Formula; Method; Remark; d(Ta–N) at the transition state for the bond being cleaved [Å]; Imaginary frequency of the transition state (magnitude, rigid slab) [cm-1]; net QTAIM charge on the adsorbate in the transition state [e]; ZPE correction to the forward barrier [eV]
the reaction Ta(CH3)2NCl2* → Ta(CH3)2Cl2* + N* on N-terminated ε-TaN(10-11); rev-vdW-DF2; "a lower path, on which other bonds change too, may exist; the barrier may be too low, as DFT didn't follow the whole path"; 3.08; 96; -1.40; -0.01